Computed values

TASK gives interstitial H near the interface of pseudomorphic Si on Si0.75Ge0.25(001) (4.1 Å into the Si0.75Ge0.25 from interface 1, bonded to 2 Si at charge +1, bonded to 1 Si at charge -1) (remark: one site in one model; the same calculation in HSE06 missed its lab check) a +1/-1 CTL relative to the Si0.75Ge0.25 VBM of 0.40 eV. DFT (r2SCAN) predicts that an O vacancy with added F near the interface of SiO2 on Si0.75Ge0.25(001) strained to Si (0.3 Å into the Si0.75Ge0.25 from interface 1) (remark: one site in one model; the same calculation in HSE06 missed its lab check) has a +1/-1 CTL relative to the Si0.75Ge0.25 VBM of 0.41 eV.